Q: What does HSE06 give for silver mercury indium sulfide (AgHg₂InS₄) [Cm]?
A: The electron effective mass m* is 0.10 m_e.

Task: estimate the PBEsol result for zinc hafnium oxide (ZnHf₂O₅) [Cmcm].
Answer: electron effective mass m* 0.48 m_e

Q: What does r2SCAN give for KSn₂Se₂S₂ [P1]?
A: The electron effective mass m* is 0.68 m_e.

Task: estimate the r2SCAN+SOC result for rubidium strontium tin telluride (Rb₂SrSnTe₄) [I-42m].
Answer: electron effective mass m* 0.45 m_e

Task: estimate the rVV10 result for YSc2H3I6 [Cm] (remark: doubtful).
Answer: electron effective mass m* 1.27 m_e

Task: estimate the PBEsol result for Na2Nb2Se3Te [Cm] (remark: doubtful).
Answer: electron effective mass m* 0.52 m_e

Q: What does mBEEF give for CdSiSbAs [I2₁2₁2₁]?
A: The electron effective mass m* is 0.06 m_e.

Q: What does PBEsol give for magnesium beryllium tin arsenide (MgBeSn₂As₄) [I-4]?
A: The electron effective mass m* is 0.06 m_e.

Task: estimate the LAK result for ZnSnGeO₅ [C2/c].
Answer: electron effective mass m* 0.29 m_e

Task: estimate the PBEsol result for BaCaCdAsBi [Cmc2₁] (remark: doubtful: the gap is so narrow that the bands may be inverted).
Answer: electron effective mass m* 0.28 m_e

Task: estimate the rVV10 result for C3NH5Br [P-1] (remark: doubtful).
Answer: electron effective mass m* 2.39 m_e

Q: What does LDA give for ordered Mg₀.₂₅Cd₀.₇₅Se₀.₂₅Te₀.₇₅ [P3m1]?
A: The electron effective mass m* is 0.07 m_e.

Task: estimate the LDA+SOC result for a freestanding sheet of TeAsCl [P3m1] (number of layers: 1).
Answer: electron effective mass m* 0.15 m_e

Q: What does r2SCAN give for a freestanding sheet of ordered W₀.₆Mo₀.₄S₁.₄Se₀.₆ [Cm] (number of layers: 1)?
A: The electron effective mass m* is 0.40 m_e.

Q: What does LDA give for CrClBr₂ [C2/m]?
A: The electron effective mass m* is 1.59 m_e.

Q: What does PBEsol give for Ba8SiGeBr8 [P-1] (remark: doubtful: the gap is so narrow that the bands may be inverted)?
A: The electron effective mass m* is 0.46 m_e.

Q: What does r2SCAN give for CsI2F [P4/mmm]?
A: The electron effective mass m* is 0.35 m_e.

Q: What does r2SCAN give for AgAlS2O8 [C2/m]?
A: The electron effective mass m* is 0.61 m_e.

Task: estimate the HSE06 result for B₄PN₃ [Imm2].
Answer: electron effective mass m* 0.44 m_e

Q: What does r2SCAN+D3(BJ) give for K6ZnCdH10 [I-42m]?
A: The electron effective mass m* is 0.60 m_e.

Task: estimate the LDA result for CaAg₂GeF₈ [Cmmm].
Answer: electron effective mass m* 0.57 m_e

Q: What does r2SCAN give for SrCaNF [R3m]?
A: The electron effective mass m* is 0.42 m_e.

Task: estimate the LDA result for ordered BaTe₀.₇₅Se₀.₂₅ [Im-3m].
Answer: electron effective mass m* 0.20 m_e

Q: What does r2SCAN give for cesium lithium iron chloride (Cs₂LiFeCl₆) [Fm-3m] (remark: not the ground state; doubtful)?
A: The electron effective mass m* is 3.72 m_e.

Q: What does optB86b-vdW give for KIn2ClBr2 [I4/mmm]?
A: The electron effective mass m* is 0.31 m_e.

Task: estimate the SG4 result for a sheet of SnBiSbTe4 [P2/m] (1 layer).
Answer: electron effective mass m* 0.10 m_e

Q: What does rVV10 give for LaSc3H4I8 [Imm2] (remark: doubtful)?
A: The electron effective mass m* is 1.49 m_e.

Q: What does rev-vdW-DF2 give for a freestanding sheet of SnGeS₃ [P2₁/c] (number of layers: 1)?
A: The electron effective mass m* is 0.82 m_e.

Task: estimate the MGGAC result for strontium magnesium vanadium oxide (SrMg₂V₂O₈) [R3m].
Answer: electron effective mass m* 4.36 m_e

Task: estimate the PBEsol result for ordered Ca₂NCl₀.₅I₀.₅ [R-3m].
Answer: electron effective mass m* 0.55 m_e

Q: What does PBEsol give for CsAg₂BrCl₂ [Cmcm]?
A: The electron effective mass m* is 0.38 m_e.

Q: What does r2SCAN give for proustite (silver thioarsenite) (remark: doubtful)?
A: The electron effective mass m* is 0.47 m_e.